Calculated properties

When a freestanding HfO2 membrane with (001) faces and 6 cation layers, derived from the polar oIII polymorph (Pca2_1) (bulk polarization along c, 1×2 supercell, OH⁻ on the positive termination and H⁺ on the negative one, each at a coverage of 2 per 52 Å² cell) is calculated with r2SCAN+rVV10 (remark: not checked against measurements), the interlayer relaxation between cation layers 1 and 2 relative to the bulk (numbered from the positive polar surface) is -4.5 %, the interlayer relaxation between cation layers 2 and 3 relative to the bulk (numbered from the positive polar surface) is -0.3 %, the interlayer relaxation between cation layers 3 and 4 relative to the bulk (numbered from the positive polar surface) is -0.6 %, the interlayer relaxation between cation layers 4 and 5 relative to the bulk (numbered from the positive polar surface) is 0.6 % and the interlayer relaxation between cation layers 5 and 6 relative to the bulk (numbered from the positive polar surface) is 1.1 %.
We ran r2SCAN+rVV10 on a free-standing (111) film of 8 cation layers cut from monoclinic (P21/c) Hf0.5Zr0.5O2 (Hf and Zr in alternate planes, with 4 H2O taken up on each face per 49 Å² cell) (remark: not checked against measurements; sensitive to the arrangement of H) and found that its percentage change from bulk in the separation of cation layers 1 and 2 (labelled from the surface whose vacuum level is higher) is 0.2 %, its percentage change from bulk in the separation of cation layers 2 and 3 (labelled from the surface whose vacuum level is higher) is 0.2 %, its percentage change from bulk in the separation of cation layers 3 and 4 (labelled from the surface whose vacuum level is higher) is 0.1 %, its percentage change from bulk in the separation of cation layers 4 and 5 (labelled from the surface whose vacuum level is higher) is 0.0 %, its percentage change from bulk in the separation of cation layers 5 and 6 (labelled from the surface whose vacuum level is higher) is 0.0 % and its percentage change from bulk in the separation of cation layers 6 and 7 (labelled from the surface whose vacuum level is higher) is 0.1 %.
We ran r2SCAN+rVV10 on an m-ZrO2 (-111) slab in vacuum (P21/c, 3 cation layers) (lateral cell dimensions optimized, as-cut areas used, no adsorbates) (remark: this method missed its lab check) and found that its deviation of the cation interplanar spacing d_1,2 from its bulk value (planes indexed from the surface, averaged over the two film surfaces) is 1.5 %.